Calculated properties

reaction of SiH3N(CH3)2 with CH3CH(CH3)OH to form SiH3OCH(CH3)2 and HN(CH3)2 in the gas phase | PBE0-D3(BJ)//ωB97X-D3(BJ) (remark: the same calculation in ωB97M-V missed its lab check on activation energies) | enthalpic barrier at 298 K from infinitely separated reactants along the singlet reaction path: 43.6 kJ mol⁻¹